Simulation summary

compound  functional  remark  result
rubidium oxide (111)/molybdenum diselenide (0001) interface  r²SCAN+rVV10  -  interface separation energy 0.356 J/m^2; closest atomic contact across the interface 3.41 Å; dipole-induced potential shift at the interface -2.55 eV
Pnnm FeP2(101) on R-3m NaInSe2(10-14)  r²SCAN+rVV10 with HSE06 band edges  -  valence-band offset (film minus the substrate) 0.458 eV; conduction-band offset (film minus the substrate) 0.291 eV
single-layer molybdenum ditelluride contacted by titanium disulfide  r²SCAN+rVV10 with HSE06 band edges  this method failed a lab check: a barrier's change between two contacts, against spectra  electron Schottky barrier 1.38 eV; hole Schottky barrier 0.000582 eV
SrHg(100)/cesium azide (100) interface  r²SCAN+rVV10  this method failed a lab check: work of separation  interface separation energy 0.320 J/m^2